Computed values

DFT-HSE06 gives interstitial O near the interface of SiO₂ with the ±c faces of 4H-SiC (5.0 Å into the amorphous SiO2 from interface 2, the C face, (000-1), of 4H-SiC against SiO2, bonded to 2 Si at charge 0, bonded to 2 Si at charge -2) (remark: one site in one model; the defect moves or rebonds away from this site; its depth differs with its charge) a total spin magnetization in charge state -2 of 0.00 Bohr magnetons, a d_min of the O atom (bond to Si, q = -2) of 1.609 angstrom and a net atomic charge on the O atom from IAO population analysis, charge state -2 of -0.90 e.
DFT-HSE06 gives N replacing O near the interface of SiO₂ on the polar Al₀.₂₅Ga₀.₇₅N surfaces (1.2 Å into the amorphous SiO2 from interface 2, the N face, (000-1), of Al0.25Ga0.75N against SiO2, at a site bonded to 2 Si) (remark: one site in one model) a total spin magnetization in charge state +3 of 0.00 Bohr magnetons, a distance from the N atom to its nearest bonded neighbour, N, charge state +3 of 1.249 angstrom and a net atomic charge on the N atom from IAO population analysis, charge state +3 of -0.27 e.
HSE06+D3(BJ) gives a Se vacancy with added N near the interface of amorphous Al₂O₃ on monolayer WSe₂ (1.6 Å into the monolayer WSe2 from interface 1) (remark: one site in one model) a total spin magnetization in charge state -1 of 0.00 Bohr magnetons, a d_min of the N atom (bond to W, q = -1) of 2.009 angstrom and a net atomic charge on the N atom from IAO population analysis, charge state -1 of -0.75 e.
DFT-HSE06 predicts that Si replacing Ga near the interface of Si₃N₄ on the polar GaN surfaces (1.5 Å into the GaN from interface 2, the N face, (000-1), of GaN against Si3N4, at a site bonded to 4 N) (remark: one site in one model) has a total spin magnetization in charge state +1 of 0.00 Bohr magnetons, a d_min of the Si atom (bond to N, q = +1) of 1.688 angstrom and a net atomic charge on the Si atom from IAO population analysis, charge state +1 of 1.44 e.
DFT-HSE06 predicts that an O vacancy with added NH near the interface of amorphous Al2O3 on ZnO(11-20) (0.5 Å into the amorphous Al2O3 from interface 1) (remark: one site in one model; the passivant doesn't stay bonded at the defect) has a total spin magnetization in charge state +1 of 1 Bohr magnetons and a largest Hirshfeld-projected spin on any one atom, an N atom, charge state +1 of 0.72 Bohr magnetons.
DFT-HSE06 predicts that an interface-adjacent H interstitial in the HfO₂/GaN(0001) heterostructure (2.5 Å into the GaN from interface 1, the Ga face, (0001), of GaN against HfO2, bonded to 1 N at charge +1, bonded to 3 Ga at charge -1) (remark: one site in one model) has a total spin magnetization in charge state 0 of 1 Bohr magnetons, a net atomic charge on the H atom from IAO population analysis, charge state 0 of 0.05 e and a largest Hirshfeld-projected spin on any one atom, an H atom, charge state 0 of 0.36 Bohr magnetons.
DFT-HSE06 predicts that a near-interface V_Si in the Si(001)/SiO₂ system, interface model 3 (4.9 Å into the Si from interface 1, at a site bonded to 4 Si) (remark: one site in one model) has a total spin magnetization in charge state -1 of 1 Bohr magnetons, a d_min(Si–Si) across the vacancy, q = -1 of 2.60 angstrom and a largest Hirshfeld-projected spin on any one atom, an Si atom, charge state -1 of 0.42 Bohr magnetons.
DFT-HSE06 predicts that interstitial gallium near the interface between amorphous SiO₂ and amorphous InGaZnO₄ in model 2 (7.0 Å into the amorphous InGaZnO4 from interface 2, bonded to 4 O at charge +3) (remark: one site in one model; the defect moves or rebonds away from this site) has a total spin magnetization in charge state +3 of 0.00 Bohr magnetons, a d_min of the Ga atom (bond to O, q = +3) of 1.825 angstrom and a net atomic charge on the Ga atom from IAO population analysis, charge state +3 of 1.06 e.
DFT-HSE06 gives an As dangling bond (back-bonded to two Ga and one In) with added Cl near the Al₂O₃/In₀.₅Ga₀.₅As(110) interface (0.6 Å into the In0.5Ga0.5As from interface 1, the upper (110) face of In0.5Ga0.5As against Al2O3) (remark: one site in one model; the passivant doesn't stay bonded at the defect; the defect moves or rebonds away from this site) a total spin magnetization in charge state 0 of 0.00 Bohr magnetons, a d_min of the Cl atom (bond to Al, q = 0) of 2.256 angstrom and a net atomic charge on the Cl atom from IAO population analysis, charge state 0 of -0.23 e.
DFT-HSE06 predicts that an O vacancy near the interface between amorphous Al₂O₃ and bixbyite In₂O₃(001), Al₂O₃ on top (4.1 Å into the amorphous Al2O3 from interface 2, at a site bonded to 3 Al) (remark: one site in one model) has a total spin magnetization in charge state +1 of 1 Bohr magnetons, a d_min(Al–Al) across the vacancy, q = +1 of 2.98 angstrom and a largest Hirshfeld-projected spin on any one atom, an Al atom, charge state +1 of 0.29 Bohr magnetons.
DFT-HSE06 gives an As-site vacancy near the interface of Al₂O₃ atop As-terminated GaAs(001) (9.4 Å into the GaAs from interface 1, the upper As-terminated (001) face of GaAs against Al2O3, at a site bonded to 4 Ga) (remark: one site in one model) a total spin magnetization in charge state -1 of 0.00 Bohr magnetons and a d_min(Ga–Ga) across the vacancy, q = -1 of 2.77 angstrom.
DFT-HSE06 gives a near-interface Ge DB (three Ge back bonds) with extra F in GeO₂/Ge(001) (1.5 Å into the Ge from interface 2) (remark: one site in one model) a total spin magnetization in charge state 0 of 0.00 Bohr magnetons, a d_min of the F atom (bond to Ge, q = 0) of 1.776 angstrom and a net atomic charge on the F atom from IAO population analysis, charge state 0 of -0.54 e.
DFT-HSE06 predicts that a Ge dangling bond (backed by three Si) with N in place of the Ge near the interface of SiO2 on relaxed Si0.75Ge0.25(001) (0.6 Å into the Si0.75Ge0.25 from interface 2) (remark: one site in one model) has a total spin magnetization in charge state 0 of 0.00 Bohr magnetons, a d_min of the N atom (bond to Si, q = 0) of 1.759 angstrom and a net atomic charge on the N atom from IAO population analysis, charge state 0 of -1.00 e.
DFT-HSE06 predicts that near-interfacial O_i defect in an a-HfO₂/a-SiO₂ stack (3.4 Å into the amorphous HfO2 from interface 2, bonded to 2 O at charge +2, bonded to 4 Hf at charge -2) (remark: one site in one model) has a total spin magnetization in charge state 0 of 0.00 Bohr magnetons, a distance from the O atom to its nearest bonded neighbour, O, charge state 0 of 1.448 angstrom and a net atomic charge on the O atom from IAO population analysis, charge state 0 of -0.40 e.
DFT-HSE06 gives substitutional silicon (Si_Al) near the interface in an amorphous Al₂O₃-on-InGaZn₄O₇ stack, both layers amorphous (0.8 Å into the amorphous Al2O3 from interface 1, at a site bonded to 4 O) (remark: one site in one model) a total spin magnetization in charge state +1 of 0.00 Bohr magnetons, a d_min of the Si atom (bond to O, q = +1) of 1.589 angstrom and a net atomic charge on the Si atom from IAO population analysis, charge state +1 of 1.75 e.
DFT-HSE06 predicts that a Si dangling bond (backed by two Si and one O) with P in place of the Si near the interface of HfSiO4 on Si(001) (0.7 Å into the Si from interface 1, the upper (001) face of Si against HfSiO4) (remark: one site in one model) has a total spin magnetization in charge state 0 of 0.00 Bohr magnetons, a d_min of the P atom (bond to O, q = 0) of 1.663 angstrom and a net atomic charge on the P atom from IAO population analysis, charge state 0 of 0.30 e.
DFT-HSE06 predicts that free-standing 2H-WSe₂ monolayer containing Si_W beside V_Se (remark: such sites, shapes and spins missed their lab check) has a N_↑ − N_↓ (q = -1) of 1 Bohr magnetons, a nearest-neighbour Si–Se distance in charge state -1 of 2.37 angstrom, a Bader charge of the Si atom in charge state -1 of 1.72 e, a N_↑ − N_↓ (q = -2) of 0.0 Bohr magnetons, a nearest-neighbour Si–Se distance in charge state -2 of 2.38 angstrom and a Bader charge of the Si atom in charge state -2 of 1.59 e.
DFT-HSE06 gives oxygen-vacancy–nitrogen complex near the interface of an amorphous HfO₂ film on amorphous In₂O₃ (0.0 Å into the amorphous HfO2 from interface 1) (remark: one site in one model; the defect moves or rebonds away from this site; its depth differs with its charge) a total spin magnetization in charge state +5 of 0.00 Bohr magnetons, a d_min of the N atom (bond to O, q = +5) of 1.234 angstrom and a net atomic charge on the N atom from IAO population analysis, charge state +5 of 0.39 e.
DFT-HSE06 predicts that a V_Ge center in the near-interface region of SiO₂-on-Si₀.₅Ge₀.₅(001) with Si₀.₅Ge₀.₅ strained in plane to Si (9.0 Å into the Si0.5Ge0.5 from interface 2, at a site bonded to 2 Ge + 2 Si) (remark: one site in one model) has a total spin magnetization in charge state -1 of 1 Bohr magnetons, a shortest distance between neighboring atoms across the vacancy, Si-Ge, charge state -1 of 3.00 angstrom and a largest Hirshfeld-projected spin on any one atom, an Si atom, charge state -1 of 0.23 Bohr magnetons.
rev-vdW-DF2 on r2SCAN+rVV10 geometries gives 1H-WS₂ monolayer (free-standing) with two nearest-possible S vacancies on opposite faces, plus one Se atom (at the transition state for passing through) (remark: bonds of the sheet break open) a total magnetic moment μ_tot (spin contribution) of 2 Bohr magnetons.
DFT-HSE06 predicts that a silicon vacancy near the interface of silicon pseudomorphic to Si₀.₇₅Ge₀.₂₅(001) (2.1 Å into the Si0.75Ge0.25 from interface 1, at a site bonded to 4 Si) (remark: one site in one model) has a total spin magnetization in charge state +2 of 0.00 Bohr magnetons and a d_min(Si–Si) across the vacancy, q = +2 of 3.88 angstrom.
DFT-HSE06 gives a missing Ge atom close to the Al₂O₃/Ge(001) heterointerface (4.7 Å into the Ge from interface 1, the upper (001) face of Ge against Al2O3, at a site bonded to 4 Ge) (remark: one site in one model) a total spin magnetization in charge state -4 of 0.00 Bohr magnetons and a d_min(Ge–Ge) across the vacancy, q = -4 of 3.05 angstrom.
DFT-HSE06 gives an interface-adjacent H interstitial in the Al₂SiO₅/GaN(0001) heterostructure (3.3 Å into the amorphous Al2SiO5 from interface 2, the N face, (000-1), of GaN against Al2SiO5, bonded to 1 O at charge +1, bonded to 2 Al at charge -1) (remark: one site in one model) a total spin magnetization in charge state -1 of 0.00 Bohr magnetons, a d_min of the H atom (bond to Al, q = -1) of 1.624 angstrom and a net atomic charge on the H atom from IAO population analysis, charge state -1 of -0.28 e.
DFT-HSE06 gives N on O's site near the interface of amorphous HfO2 on amorphous In3GaZn2O8 (0.5 Å into the amorphous HfO2 from interface 1, at a site bonded to 2 Hf + 1 In + 1 Zn) (remark: one site in one model) a total spin magnetization in charge state -1 of 0.00 Bohr magnetons, a d_min of the N atom (bond to Zn, q = -1) of 1.960 angstrom and a net atomic charge on the N atom from IAO population analysis, charge state -1 of -1.12 e.
DFT-HSE06 gives a complex of one oxygen vacancy and 2 hydrogen atoms near the interface of SiO₂ on the polar surfaces of GaN (1.4 Å into the amorphous SiO2 from interface 2, the N face, (000-1), of GaN against SiO2) (remark: one site in one model) a total spin magnetization in charge state +1 of 1 Bohr magnetons and a largest Hirshfeld-projected spin on any one atom, an Ga atom, charge state +1 of 0.55 Bohr magnetons.
DFT-HSE06 gives an O vacancy with added 2 F near the interface of HfO2 on Ge(001) (0.4 Å into the amorphous HfO2 from interface 1, the upper (001) face of Ge against HfO2) (remark: one site in one model) a total spin magnetization in charge state 0 of 0.00 Bohr magnetons.
DFT-HSE06 predicts that the oxygen vacancy with added fluorine near the interface between Si₄O₅N₂ and (001) silicon (0.6 Å into the Si from interface 2) (remark: one site in one model) has a total spin magnetization in charge state -1 of 0.00 Bohr magnetons, a d_min of the F atom (bond to Si, q = -1) of 1.669 angstrom and a net atomic charge on the F atom from IAO population analysis, charge state -1 of -0.57 e.
DFT-HSE06 gives a •N≡Ga2Al dangling bond with an added F, near the interface of Si₃N₄ on polar-face Al₀.₂₅Ga₀.₇₅N (1.1 Å into the Al0.25Ga0.75N from interface 2, the N face, (000-1), of Al0.25Ga0.75N against Si3N4) (remark: one site in one model) a total spin magnetization in charge state +4 of 0.00 Bohr magnetons, a d_min of the F atom (bond to N, q = +4) of 1.443 angstrom and a net atomic charge on the F atom from IAO population analysis, charge state +4 of -0.23 e.
DFT-HSE06 gives an O vacancy with added S near the interface of amorphous Al2O3 on amorphous SiO2 (0.6 Å into the amorphous Al2O3 from interface 1) (remark: one site in one model) a total spin magnetization in charge state 0 of 0.00 Bohr magnetons, a d_min of the S atom (bond to Si, q = 0) of 2.050 angstrom and a net atomic charge on the S atom from IAO population analysis, charge state 0 of -0.44 e.
DFT-HSE06 predicts that an interfacial As dangling bond backed by three Ga, with F added, in HfO₂/GaAs(110) (0.9 Å into the GaAs from interface 1, the upper (110) face of GaAs against HfO2) (remark: one site in one model; the passivant also bonds to other atoms) has a total spin magnetization in charge state 0 of 0.00 Bohr magnetons, a d_min of the F atom (bond to As, q = 0) of 1.875 angstrom and a net atomic charge on the F atom from IAO population analysis, charge state 0 of -0.47 e.
RPBE-D3(0) on r2SCAN+rVV10 geometries gives one H atom on free-standing monolayer 1H-MoS2 with O in place of one S of the upper face (at the transition state for passing through) a total magnetic moment μ_tot (spin contribution) of 1 Bohr magnetons.
DFT-HSE06 predicts that near-interfacial Ag_i defect in an a-HfO₂/a-InGaZn₄O₇ stack (3.7 Å into the amorphous InGaZn4O7 from interface 2, bonded to 4 O at charge +5, bonded to 3 O + 3 Zn at charge +1) (remark: one site in one model; the defect moves or rebonds away from this site; its depth differs with its charge) has a total spin magnetization in charge state +2 of 1 Bohr magnetons, a d_min of the Ag atom (bond to O, q = +2) of 2.077 angstrom, a net atomic charge on the Ag atom from IAO population analysis, charge state +2 of 1.06 e and a largest Hirshfeld-projected spin on any one atom, an Ag atom, charge state +2 of 0.47 Bohr magnetons.